DFT results

crystal	symmetry	system	theory	near-Fermi-level density of states (DOS, window half-width ≈ 0.4 eV) [states/eV per atom]
Ni3Ti-type ZrPt3	-	yttrium dopant on a zirconium site (site 2 of 2), 1 out of 8	TM	0.344
Sn3Si4	C2/m	neutral vacant tin site (site 3 of 3), simulation box of 42 atoms	MS-PBEl	0.141